DFT (r2SCAN) predicts that SrIrPd2Al4 (space group R-3m) has a ratio of absorption cross-section to particle volume for a small sphere suspended in water at wavelengths of 400 to 700 nm of 26 μm²/μm³ and a ratio of absorption cross-section to particle volume for a small sphere suspended in water at wavelengths of 700 to 1350 nm of 5.7 μm²/μm³.

DFT (r2SCAN) predicts that Mg$_{2}$Pt$_{3}$Zn$_{2}$ (space group C2/m) has a ratio of absorption cross-section to particle volume for a small sphere suspended in water at wavelengths of 400 to 700 nm of 22 μm²/μm³ and a ratio of absorption cross-section to particle volume for a small sphere suspended in water at wavelengths of 700 to 1350 nm of 4.1 μm²/μm³.